Calculated properties

formula	symmetry	system	theory	remark	computed band gap [eV]
K2Pt	Fm-3m	(110) surface, 10.6 Å film	HISS	-	2.0
Tl2RuCl2Br4	C2/m	(110) surface, 5.7 Å film	HSE06	-	1.4
RbMoTeO6 (11-20) surface	P312	film 5.3 angstroms in thickness	LDA	doubtful: the cell's symmetry or starting geometry may have kept it from a lower structure	0.0
Zr4PtAg	P4/mmm	-	HSE06	-	0.0